DFT results

[PET-OMat-S (machine-learned potential)] tetragonal ordered Ga0.75Al0.25As (space group P-4m2), +2% biaxial strain in the (001) plane, other dimensions held: E_strain = 7.995 meV atom⁻¹, average in-plane stress (σ_xx + σ_yy)/2 (tensile > 0) = 2.582 GPa
[SevenNet-0+D3(BJ) (machine-learned potential)] 1T-hafnium(IV) selenide (space group P-3m1), -1.5% biaxial strain in the (0001) plane: E_strain = 4.185 meV atom⁻¹, average in-plane stress (σ_xx + σ_yy)/2 (tensile > 0) = -1.880 GPa
[DFT-LDA] tetragonal KLaTi2O6 (space group P4/mmm), +1.5% biaxial strain in the (100) plane: E_strain = 6.254 meV atom⁻¹, average in-plane stress (σ_xx + σ_yy)/2 (tensile > 0) = 5.951 GPa
[GGA-PBEsol] hexagonal ordered InGa0.5Al0.5O3 (space group P-6m2), +2% biaxial strain in the (11-20) plane, other dimensions held: E_strain = 11.00 meV atom⁻¹, average in-plane stress (σ_xx + σ_yy)/2 (tensile > 0) = 7.839 GPa
[PET-OMAD-S (machine-learned potential)] hexagonal ordered W0.25Mo0.75N (space group P-6m2), +2.4% shear strain between [11-20] and [1-100]: E_strain = 2.950 meV atom⁻¹, shear stress τ = 4.067 GPa
[MACE-MPA-0 (machine-learned potential)] Co2AlPb2 (space group P-3m1), +2% biaxial strain in the (0001) plane (remark: doubtful: it relaxed to a cell whose proportions differ from the given one's by over 8%): E_strain = 7.138 meV atom⁻¹, average in-plane stress (σ_xx + σ_yy)/2 (tensile > 0) = 2.706 GPa
[PET-OMat-S (machine-learned potential)] D022 VNi3 (space group I4/mmm), -0.5% uniaxial strain along [001]: E_strain = 0.140 meV atom⁻¹, uniaxial stress (tension positive) = -0.841 GPa
[GGA-PBEsol] ZnSiO3 (space group C2/m), -2.25% uniaxial strain along [010]: E_strain = 5.066 meV atom⁻¹, uniaxial stress (tension positive) = -7.344 GPa
[SevenNet-0 (machine-learned potential)] monoclinic YSc2In2N5 (space group Cm), -1% biaxial strain in the (001) plane: E_strain = 2.309 meV atom⁻¹, average in-plane stress (σ_xx + σ_yy)/2 (tensile > 0) = -2.943 GPa
[PET-OMat-S (machine-learned potential)] trigonal Cd3Zn3S5Se (space group P3m1), +2% uniaxial strain along [11-20]: E_strain = 1.767 meV atom⁻¹, uniaxial stress (tension positive) = 1.173 GPa
[vdW-DF-cx] alpha-trisilicon tetranitride (space group P31c), +2.4% biaxial strain in the (0001) plane, other dimensions held (remark: doubtful: it includes the strain energy of another functional's geometry): E_strain = 0.636 meV atom⁻¹
[GGA-PBE] orthorhombic SnWO5 (space group Pmc21), +3% biaxial strain in the (100) plane, other dimensions held: E_strain = 9.606 meV atom⁻¹, average in-plane stress (σ_xx + σ_yy)/2 (tensile > 0) = 2.900 GPa
[EAM (force field)] rhombohedral CoAg (space group R-3m), +0.75% uniaxial strain along [0001]: E_strain = 0.494 meV atom⁻¹, uniaxial stress (tension positive) = 1.475 GPa
[PET-MAD-S 1.6 (machine-learned potential)] Sr2TiNbO6 (space group P4/mmm), +2.4% uniaxial strain along [110]: E_strain = 5.332 meV atom⁻¹, uniaxial stress (tension positive) = 5.619 GPa
[PET-OMat-S (machine-learned potential)] monoclinic PdNi3Ge2Si2 (space group Pm), -1% uniaxial strain along [100]: E_strain = 0.382 meV atom⁻¹, uniaxial stress (tension positive) = -0.889 GPa
[GGA-PBEsol] Bi4SeTe5, sheet, +3.6% uniaxial strain in its plane, at right angles to a shortest lattice vector: E_strain = 6.783 meV atom⁻¹, uniaxial membrane stress (negative in compression) = 1.904 N/m
[SevenNet-l3i5 (machine-learned potential)] monoclinic TaWSi4 (space group C2/m), +3% uniaxial strain along [100], other dimensions held: E_strain = 13.89 meV atom⁻¹, uniaxial stress (tension positive) = 9.852 GPa
[GGA-PBEsol] GaAlB2N4 (space group Cm), +3% uniaxial strain along [001]: E_strain = 10.74 meV atom⁻¹, uniaxial stress (tension positive) = 13.98 GPa
[PBE+D3(BJ)] InGa3TeSe3 (space group P3m1), +1% biaxial strain in the (0001) plane: E_strain = 1.391 meV atom⁻¹, average in-plane stress (σ_xx + σ_yy)/2 (tensile > 0) = 0.870 GPa
[SevenNet-l3i5 (machine-learned potential)] Nd2BiO2 (space group I4/mmm), +2% biaxial strain in the (001) plane, other dimensions held: E_strain = 10.12 meV atom⁻¹, average in-plane stress (σ_xx + σ_yy)/2 (tensile > 0) = 3.412 GPa
[MACE-MPA-0 (machine-learned potential)] tetragonal TiCo2Al (space group P4/mmm), +2% biaxial strain in the (110) plane: E_strain = 8.186 meV atom⁻¹, average in-plane stress (σ_xx + σ_yy)/2 (tensile > 0) = 5.315 GPa
[PET-MAD-S 1.6+D3(BJ) (machine-learned potential)] trigonal ordered W0.5Mo0.5SSe (space group P3m1), -4.5% biaxial strain in the (0001) plane, other dimensions held: E_strain = 65.50 meV atom⁻¹, average in-plane stress (σ_xx + σ_yy)/2 (tensile > 0) = -13.06 GPa
[GGA-PBEsol] monoclinic MgZn2O3 (space group Cm), +1.2% biaxial strain in the (100) plane: E_strain = 1.799 meV atom⁻¹, average in-plane stress (σ_xx + σ_yy)/2 (tensile > 0) = 2.156 GPa
[GGA-PBE] diantimony triselenide, free-standing 2D crystal, +2% biaxial strain in its plane: E_strain = 2.659 meV atom⁻¹, mean in-plane stress (σ_xx + σ_yy)/2 (negative in compression) = 0.518 N/m
[GGA-PBEsol] rhombohedral ScAlIn2O6 (space group R3), -1.2% biaxial strain in the (10-10) plane: E_strain = 3.251 meV atom⁻¹, average in-plane stress (σ_xx + σ_yy)/2 (tensile > 0) = -3.596 GPa
[GGA-PBE] monoclinic ordered CdSe0.375Te0.625 (space group Pm), -3.6% uniaxial strain along [010], other dimensions held: E_strain = 8.656 meV atom⁻¹, uniaxial stress (tension positive) = -2.330 GPa
[DFT-LDA] trigonal ordered Cd0.5Hg0.5S0.75Se0.25 (space group P3m1), +2% biaxial strain in the (10-10) plane, other dimensions held: E_strain = 8.786 meV atom⁻¹, average in-plane stress (σ_xx + σ_yy)/2 (tensile > 0) = 2.630 GPa
[SevenNet-0 (machine-learned potential)] trigonal GaTaCGe (space group P3m1), +2% biaxial strain in the (0001) plane, other dimensions held (remark: doubtful: it relaxed to a cell whose proportions differ from the given one's by over 8%): E_strain = 8.528 meV atom⁻¹, average in-plane stress (σ_xx + σ_yy)/2 (tensile > 0) = 3.822 GPa
[revPBE+D3(BJ)] AuSbS2 (space group P4mm), +2.4% uniaxial strain along [110] (remark: doubtful): E_strain = 5.064 meV atom⁻¹
[PET-OMat-S (machine-learned potential)] MgGa2GeN4 (space group I-4), -0.75% biaxial strain in the (001) plane: E_strain = 0.996 meV atom⁻¹, average in-plane stress (σ_xx + σ_yy)/2 (tensile > 0) = -1.826 GPa
[MACE-MPA-0 (machine-learned potential)] tetragonal Ni5Pd3 (space group I4/mmm), -1% biaxial strain in the (001) plane: E_strain = 1.654 meV atom⁻¹, average in-plane stress (σ_xx + σ_yy)/2 (tensile > 0) = -2.129 GPa
[rigid-ion Morse (force field)] Si3GeO8 (space group R-3), +1.5% biaxial strain in the (0001) plane: E_strain = 3.696 meV atom⁻¹, average in-plane stress (σ_xx + σ_yy)/2 (tensile > 0) = 4.607 GPa